{"compound": "Pb3MgSe4", "space_group": "Cmmm", "method": "r2SCAN+rVV10", "ρ_calc [g cm⁻³]": 7.42, "energy above the lowest-energy combination of other phases [meV/atom]": 51, "cohesive energy Ec [eV atom⁻¹]": 3.56}
{"compound": "HfTi4Re3Cd2", "space_group": "P4mm", "method": "r2SCAN+rVV10", "remark": "the magnetic order is undecided", "magnetic moment per atom [μ_B/atom]": 0.14}
{"compound": "CrZr6Cl12", "space_group": "R-3", "method": "r2SCAN+rVV10", "mean atomic volume [A^3/atom]": 24.4}
{"compound": "Ti22Ta2O49", "space_group": "Pmm2", "method": "r2SCAN+U", "enthalpy of formation [eV atom⁻¹]": -3.25}